Computed values

wurtsalt ZnZrN2 (P3m1) by rev-vdW-DF2 → net magnetic moment μ 0.00 μB/atom
Y-Ag-Sn compound YAgSn (P6_3mc) by DFT (r2SCAN) → net magnetic moment μ 0.00 μB/atom
Tc-Co compound Tc8Co (I4/mmm) by DFT (r2SCAN) → net magnetic moment μ 0.23 μB/atom
thallium iridium chloride (Tl3IrCl6) (P2_1/c) by r²SCAN+rVV10 → net magnetic moment μ 0.00 μB/atom
zirconium oxide (Zr5O2) (C2/m) by DFT (r2SCAN) → net magnetic moment μ 0.00 μB/atom
potassium lead selenide (KPb4Se5) (C2/m) by DFT (r2SCAN) → net magnetic moment μ 0.00 μB/atom
Gd3Sb5O12 (I-43m) by DFT (r2SCAN) (remark: the magnetic order is undecided) → net magnetic moment μ 0.35 μB/atom
Sr2ZnSbP (P-6m2) by r²SCAN+rVV10 → net magnetic moment μ 0.00 μB/atom
indium zirconium telluride (InZr4Te8) (P-3m1) by DFT (r2SCAN) → net magnetic moment μ 0.00 μB/atom
VMoB2 (Amm2) by DFT (r2SCAN) → net magnetic moment μ 0.00 μB/atom
Zr4In2N (I41/amd) by DFT (r2SCAN) → net magnetic moment μ 0.00 μB/atom
Li2TiTeO6 (Pnn2) by hybrid DFT (HSE06) → net magnetic moment μ 0.00 μB/atom